DFT results

At the PBEsol level, RuSi3O8 in Immm (remark: not the ground state) shows a density of 5.081 g/cm³, a mean distance to the nearest neighbour of 1.794 Å, a lattice constant a of 5.611 Å, a lattice constant b of 5.983 Å, a lattice constant c of 6.100 Å and a mean distance from Si to its 6 nearest neighbours of 1.803 Å. According to PBEsol, Zn3HgS4 (zinc mercury sulfide) in P-43m has a density of 5.295 g/cm³, a mean distance to the nearest neighbour of 2.354 Å, a lattice constant a of 5.481 Å, a mean distance from Zn to its 4 nearest neighbours of 2.332 Å and a mean distance from Hg to its 4 nearest neighbours of 2.508 Å.